| crystal | case | method | remark | adsorption energy E_ads (negative = bound) [eV] | ΔΔE_ads vs. clean surface (positive = weaker binding) [eV] |
|---|---|---|---|---|---|
| CO adsorbed on the Rh(111) surface precovered with 6.0 × 10^14 O atoms/cm² | slab cell with a surface area of 1.01 nm² | RPBE//rev-vdW-DF2 | the same calculation in rev-vdW-DF2 missed its lab check on clean surfaces | -1.42 | 0.16 |